Simulation summary

Task: estimate the vdW-DF-C09 result for a neutral Cu vacancy in TiCuAl (I4mm) (27-atom cell, from the pure elements) (remark: doubtful: it includes the strain energy of another functional's geometry).
Answer: formation energy 1.33 eV

Q: What does DFT-PBEsol give for a V(Ti)⁰ center in HfTi2Si2 (P4/mbm, #127) (vs. pure elements, 30 atoms/cell)?
A: The formation energy is 3.78 eV.

Task: estimate the DFT-HSE06 result for the (110) surface of Au4Ag3 (Immm) (11.7 Å film).
Answer: electron work function 4.77 eV

Task: estimate the DFT-PBEsol result for a Ge(Ru)⁰ center (site 3 of 3) in Sc6Ru5Ge (Immm, #71) (supercell size: 24 atoms).
Answer: DOS near E_F (about ±0.4 eV) 0.430 states/eV per atom

Task: estimate the DFT-r2SCAN result for the (100) surface of Ni5Ga2Si (I4/mmm) (7.3 Å film).
Answer: electron work function 4.81 eV

Task: estimate the DFT-PBEsol result for a (001)-oriented TiIrZn2 surface (P21/m, #11) (d_slab = 10.0 Å).
Answer: electron work function 4.54 eV

Task: estimate the vdW-DF-C09 result for a (001)-oriented SnZnGe2O6 surface (C2/c, #15) (d_slab = 10.6 Å) (remark: doubtful: it includes the strain energy of another functional's geometry).
Answer: surface energy 0.57 J/m2

Task: estimate the MACE-MPA-0 (machine-learned potential) result for AuCu2Zn (Pmm2).
Answer: formation enthalpy -0.09 eV/atom

Q: What does TASK give for a (001)-oriented Rb2PdH2 surface (I4/mmm, #139) (d_slab = 12.7 Å) (remark: doubtful: the result may have an error that comes from the set-up or the analysis)?
A: The computed minimum direct band gap is 1.966 eV.

Task: estimate the DFT-PBEsol result for an Y(Fe)⁰ center in Y2Fe3Al (P63/mmc, #194) (vs. pure elements, 36 atoms/cell).
Answer: formation energy 1.84 eV

Task: estimate the mTASK result for a (110)-oriented YWC2 surface (Pnma, #62) (d_slab = 7.2 Å).
Answer: electron work function 3.23 eV

Q: What does mBEEF give for the (001) surface of Hf3Ti2N5 (I4/mmm) (11.0 Å film)?
A: The electron work function is 2.21 eV.

Task: estimate the DFT-HSE06 result for the (110) surface of Ti2NbCN2 (I4/mmm) (8.6 Å film).
Answer: computed bandgap 0.00 eV

Q: What does DD-r²SCANH give for a V(Gd)⁰ center in KGdTe2 (R-3m, #166) (supercell size: 28 atoms)?
A: The net spin magnetization integrated over the cell is 39 μ_B and the largest on-site spin moment is 7.092 μ_B.

Task: estimate the r²SCAN+D3(BJ) result for a (10-10)-oriented Mg3Y3CuGe2 surface (P-62m, #189) (d_slab = 18.6 Å).
Answer: computed bandgap 0.00 eV

Q: What does DFT-PBEsol give for a Hg(Zn) center (site 1 of 2) in Mg2CdZn2Te5 (P1, #1) (1/6 substitution)?
A: The unit-cell parameter a is 4.465 Å, the cell parameter along the b axis is 4.465 Å, the lattice parameter c is 18.55 Å, the mean dopant-site bond length (CN = 4) is 2.830 Å and the ΔV_atom/V_atom is 1.365 %.